splitting of HCOOH* into HCO* and OH* on the (110) face of molybdenum with preadsorbed iodine at 5.3 × 10¹⁴ cm⁻², 1.12 nm² cell by RPBE//rev-vdW-DF2 (remark: the layer rearranges into a higher form than its reference, and a lower one may exist; the reactant is unbound in this method, so this means little) -> barrier height from the adsorbed reactant to the transition state 0.29 eV